Ca1 Mg2 O6 W1 (space group R3, No. 146); DFT (PBEsol); bulk modulus B0: 129 GPa
Cu2 Ga1 Zr1 (space group P63/mmc, No. 194), using the ZrCu2Sn cell parameters; r2SCAN meta-GGA; bulk resistivity at room temperature: 59.0 micro-ohm cm
K3SH (space group Pm-3m); PET-OMat-S (machine-learned potential) (remark: without LO-TO splitting); ω_max(Γ): 788 cm⁻¹
MnP-type PdSi (space group Pnma); r2SCAN meta-GGA; maximum first-shell bond length around silicon: 2.756 Å